With DFT-PBE, we obtain for Ru₂GeSi (Fm3̄m) a C44 of 58.86 GPa, an orientationally averaged unscreened plasma frequency of 6.054 eV, a direction-averaged ρλ of 14.53 10⁻¹⁶ Ω m², a Voigt-Reuss-Hill Poisson ratio ν_VRH of 0.331, a longitudinal wave velocity of the polycrystalline aggregate of 6.097 km/s and a speed of sound (shear waves, polycrystal) of 3.066 km/s.
Calculations on AgTa₄ (I4/mmm) with SevenNet-l3i5 (machine-learned potential) (remark: doubtful: it relaxed to a cell whose proportions differ from the given one's by over 8%) yield a C44 of 59.90 GPa.
Calculations on AgCu₃NiCo₃ (P6̄m2) with PET-OMat-S (machine-learned potential) yield a C44 of 45.26 GPa.
Calculations on GaIn₂Lu (P4/mmm) with PET-MAD-S 1.6 (machine-learned potential) yield a C44 of 35.81 GPa, a Voigt-Reuss-Hill Poisson ratio ν_VRH of 0.271, a longitudinal wave velocity of the polycrystalline aggregate of 3.457 km/s, a speed of sound (shear waves, polycrystal) of 1.939 km/s and a θ_D from elastic constants of 230.2 K.
Calculations on Cd₅Se₄Te (I4̄m2) with PET-MAD-S 1.6 (machine-learned potential) yield a C44 of 22.00 GPa, a Voigt-Reuss-Hill Poisson ratio ν_VRH of 0.346, a longitudinal wave velocity of the polycrystalline aggregate of 3.447 km/s, a speed of sound (shear waves, polycrystal) of 1.673 km/s and a θ_D from elastic constants of 180.0 K.
With MACE-MPA-0 (machine-learned potential), we obtain for PtCo₂Fe₃ (P4/mmm) a C44 of 126.4 GPa, a Voigt-Reuss-Hill Poisson ratio ν_VRH of 0.356, a longitudinal wave velocity of the polycrystalline aggregate of 5.079 km/s, a speed of sound (shear waves, polycrystal) of 2.399 km/s and a θ_D from elastic constants of 345.9 K.
Calculations on hexagonal tungsten disilicide (P6₄22) with DFT-PBE yield a C44 of 138.2 GPa.
Calculations on Y₂Ba₃S₆ (I4/mmm) with PET-MAD-S 1.6+D3(BJ) (machine-learned potential) (remark: doubtful: the cell is unstable against strain in DFT) yield a C44 of 12.54 GPa.
With DFT-PBE, we obtain for L10 PdAu a C44 of 64.14 GPa, an orientationally averaged unscreened plasma frequency of 6.254 eV, a basal-plane Drude plasma energy ħω_p of 6.435 eV, an intraband plasma frequency ω_p (E ∥ c) of 5.876 eV, a direction-averaged ρλ of 9.728 10⁻¹⁶ Ω m² and a ρλ perpendicular to the c-axis of 8.702 10⁻¹⁶ Ω m².
With PET-OMat-S (machine-learned potential), we obtain for GaZnTi₄C₂ (P6̄m2) a C44 of 65.75 GPa.
With SevenNet-0 (machine-learned potential), we obtain for YSc2InN4 (P4/mmm) a C44 of 94.56 GPa.
Calculations on VCdO₂Se (P4/mmm) with PET-OMat-S (machine-learned potential) yield a C44 of 20.71 GPa, a Voigt-Reuss-Hill Poisson ratio ν_VRH of 0.290, a longitudinal wave velocity of the polycrystalline aggregate of 5.312 km/s, a speed of sound (shear waves, polycrystal) of 2.887 km/s and a θ_D from elastic constants of 382.8 K.